Simulation summary

Within PBEsol on HSE06 geometries, an O vacancy with added 2 H (charge +4; 2.5 Å into the β-Ga2O3 from the interface; nearest its centre are O at 1.6 Å, Ga at 1.8 Å and O at 1.9 Å) in a stack of amorphous Al2O3 on β-Ga2O3(-201) (remark: atoms' shifts narrowly missed their lab check; one small model of the interface; the glass has partly ordered; includes a wider rearrangement of the stack; atoms move off their sites; the passivant doesn't stay bonded at the defect) is found to have an initial-state contribution to the defect-induced Ga 2p binding-energy shift of an atom 3.4 Å from the defect's center of 0.82 eV, an initial-state O 1s BE shift due to the defect for the atom with the lower of 2 distinct values 3.9 Å from its center of 0.78 eV, an initial-state contribution to the defect-induced O 1s binding-energy shift ΔE<sub>B</sub> of an individual atom 3.9 Å from the defect center (algebraically higher of 2 distinct shifts at that distance) of 2.23 eV, an initial-state contribution to the defect-induced Ga 2p binding-energy shift of an atom 4.2 Å from the defect's center of 0.91 eV, an initial-state contribution to the defect-induced Ga 2p binding-energy shift of an atom 4.3 Å from the defect's center of 1.08 eV and an initial-state contribution to the defect-induced O 1s binding-energy shift of an atom 4.4 Å from the defect's center of 0.95 eV.